{"formula": "Nb2SiC", "sg": "P63/mmc", "xc": "PET-OMAD-S (machine-learned potential)", "volume [Å³/atom]": 14}